Simulation summary

| Crystal | Symmetry | Functional | Calculated minimum vertical band gap [eV] |
|---|---|---|---|
| Ag2GaBSe4 | I-4 | WC | 0.794 |